First-principles data

At the PBEsol on HSE06 geometries level, a Mn-on-La substitution in hexagonal lanthana (charge 0, spin 2, about C1 symmetry) shows a combined contribution of all lanthanum atoms to the net spin magnetisation of 0.05 electrons, a combined contribution of all manganese atoms to the net spin magnetisation of 3.61 electrons and a combined contribution of all oxygen atoms to the net spin magnetisation of 0.34 electrons.